Simulation summary

In-Ga-Zn oxide (amorphous, 2:1:3 metal atomic ratio), In atom (bonded to 5 O; 2.94 Å from the defect) at interstitial H (charge -1; as H on metal; nearest metals In at 1.9 Å, In at 2.5 Å, In at 2.5 Å, Zn at 2.5 Å and Ga at 2.7 Å) | DFT-r2SCAN (remark: not checked against measurements; a learned potential made the glass; usually not the lowest form at this charge; without the cell's charged background, about 0.2 eV higher per unit of positive charge; with the core hole its sign may differ) | ΔEB(In 1s, initial state) with respect to the pristine-film In average -0.23 eV | In 1s binding energy shift in the initial-state approximation, relative to the same atom without the defect -0.01 eV
bare Ti(0001) surface, surface Ti atom (bonded to 9 Ti, and to O of the adsorbate; level with the adsorbate-free surface's top heavy atom) beside reacted iPrOH (split into C3H7O (on Ti) and H (on Ti)), surface coverage 0.84 nm⁻² | RPBE ΔSCF on r2SCAN+rVV10 geometries (remark: its lab check passed, but had no case like this; other products may be lower) | Ti 2p3/2 core-level binding energy relative to EF (calibrated against one experimental peak) 453.82 eV | XPS chemical shift of Ti 2p3/2 from the substrate component 0.08 eV